transition-state theory on r2SCAN+rVV10 (no better than guessing on published processes) gives the initial uptake of (cyclopentadienyl)tris(dimethylamido)hafnium after the inhibitor aniline (100 Pa; a layer with a one-molecule gap in each cell wherever it stays) on bare W(110) as against amorphous SiO<sub>2</sub> with 4.1 × 10¹⁴ OH/cm² (gas-phase precursor at a pressure of 10 Pa) (remark: this method missed its lab check on sticking probabilities; first steps on ideal surfaces, not a film's selectivity; one patch of a glass that a learned potential made; the slab has a lower form; this approach missed its lab check on selectivity; uptake on W(110) may be too high) a log10 of the uptake rate ratio of W(110) to SiO<sub>2</sub> at 150 °C of 0.0, a log10 of the uptake rate ratio of W(110) to SiO<sub>2</sub> at 250 °C of 0.0 and a log10 of the uptake rate ratio of W(110) to SiO<sub>2</sub> at 350 °C of 0.0.